Calculated properties

compound  system  method  remark  result
non-crystalline In-Zn oxide of metal composition In:Zn = 1:3  Zn atom (bonded to 4 O; 3.31 Å from the defect) at an O vacancy (charge 0; the missing O was bonded to 2 In and 2 Zn; nearest metals In at 1.4 Å, Zn at 2.1 Å, In at 2.7 Å, Zn at 3.2 Å and Zn at 3.3 Å)  DFT-r2SCAN  such values missed their lab check; a learned potential made the glass; includes a lasting rearrangement of the glass; the sign means little, as η is near 1  ⁶⁷Zn NQCC (C_Q) -15.9 MHz; electric field gradient asymmetry parameter 0.98
non-crystalline InGaZnO4  Zn atom (bonded to 4 O; 2.33 Å from the defect) at interstitial H (charge -1; as a hydroxyl; nearest metals Ga at 2.2 Å, Zn at 2.3 Å, Ga at 2.7 Å, Ga at 2.7 Å and In at 3.0 Å)  LAK on r2SCAN geometries  such values missed their lab check; a learned potential made the glass; metals trap two of the electrons, and in HSE06 such forms are almost never as stable as charge +1  ⁶⁷Zn NQCC (C_Q) 21.0 MHz
amorphous InGaZnO_x (In/Ga/Zn molar ratio 5/1/6)  Zn atom (bonded to 4 O; 3.26 Å from the defect) at interstitial H (charge -1; as a hydroxyl; nearest metals In at 2.6 Å, Zn at 2.6 Å, In at 2.7 Å, Zn at 2.7 Å and In at 2.8 Å)  HSE06 on r2SCAN geometries  such values missed their lab check; a learned potential made the glass; the structure isn't a minimum in HSE06; it may ionize in a larger cell; metals trap two of the electrons, and in HSE06 such forms are almost never as stable as charge +1  ⁶⁷Zn NQCC (C_Q) -22.9 MHz
non-crystalline Ga-Zn oxide of metal composition Ga:Zn = 1:5  Zn atom (bonded to 4 O; 3.40 Å from the defect) at an O vacancy holding one H (charge +1; as H on metal; the missing O was bonded to 1 Ga and 3 Zn; nearest metals Zn at 1.5 Å, Zn at 2.1 Å, Zn at 2.1 Å, Ga at 2.4 Å and Zn at 3.4 Å)  HSE06 on r2SCAN geometries  such values missed their lab check; a learned potential made the glass  ⁶⁷Zn NQCC (C_Q) 25.6 MHz
amorphous InGaZnO_x (In/Ga/Zn molar ratio 1/1/4)  Zn atom (bonded to 4 O; 2.57 Å from the defect) at an O vacancy (charge +2; the missing O was bonded to 1 In and 3 Zn; nearest metals Zn at 2.0 Å, Zn at 2.3 Å, In at 2.4 Å, Zn at 2.6 Å and Zn at 3.3 Å)  DFT-r2SCAN  such values missed their lab check; a learned potential made the glass  ⁶⁷Zn NQCC (C_Q) 20.3 MHz; electric field gradient asymmetry parameter 0.42
amorphous In-Ga-Zn oxide (In:Ga:Zn = 1:1:2)  Zn atom (bonded to 4 O; to 5 O without the defect; 2.42 Å from the defect) at an O vacancy holding two H (charge +2; as one H on metal and a hydroxyl; the missing O was bonded to 1 In, 1 Ga and 2 Zn; nearest metals In at 2.0 Å, Zn at 2.2 Å, Zn at 2.4 Å, Ga at 2.6 Å and Zn at 3.5 Å)  LAK on r2SCAN geometries  such values missed their lab check; a learned potential made the glass; includes a lasting rearrangement of the glass  ⁶⁷Zn NQCC (C_Q) -21.2 MHz
non-crystalline In-Zn oxide of metal composition In:Zn = 1:5  Zn atom (bonded to 4 O at 1.93 to 2.03 Å), defect-free, melt-quenched sample 1  DFT-r2SCAN  such values missed their lab check; a learned potential made the glass  ⁶⁷Zn NQCC (C_Q) 23.9 MHz; electric field gradient asymmetry parameter 0.55
amorphous InGaZnO_x (In/Ga/Zn molar ratio 1/3/6)  Zn atom (neighbours O at 1.89, 1.90 and 1.98 Å; nearest metal Ga at 2.71 Å; 2.4 Å from the defect) at an O vacancy (charge +2; the missing O was bonded to 1 Ga and 3 Zn; nearest metals Zn at 1.9 Å, Zn at 2.4 Å, Ga at 2.8 Å, Zn at 3.0 Å and Zn at 3.1 Å)  LAK on r2SCAN geometries  such values missed their lab check; a learned potential made the glass  ⁶⁷Zn NQCC (C_Q) 48.3 MHz; electric field gradient asymmetry parameter 0.43